First-principles data

Within PBEsol ΔSCF on r²SCAN+rVV10 geometries, a C atom (bonded to H and 2 C; one of 5 alike) of intact adsorbed MgCp2 on clean α-Al$_{2}$O$_{3}$(0001) (areal coverage of 0.73 per square nanometer) (remark: not checked against measurements; partly dissociated, with a bond stretched by over 18%) is found to have a ΔBE(C 1s) vs. C bonded to H, 2 C and Mg in MgCp2(g) of -1.06 eV.

the dissociative (e,2e) reaction of gas-phase TaCl$_{2}$I leading to neutral TaCl$_{2}$ and the I⁺ ion was studied in PBE0-D3(BJ)//ωB97X-D3(BJ) (remark: not checked against measurements; includes a large, rough spin-orbit shift; a ground state's spin is unsure), where its thermodynamic threshold energy at 0 K equals 13.70 eV.

a lone P ad-atom on Co(0001) was studied in RPBE (remark: the same calculation in r2SCAN+rVV10 missed its lab check on barriers), where its E$_{d}$ (hopping, easiest direction) equals 0.136 eV.

the gas-phase dissociation SeMe(SiH3) → SeMe + SiH3 was studied in CCSD(T)//ωB97X-D3(BJ) (remark: not checked against measurements), where its BDE(0 K) equals 3.10 eV.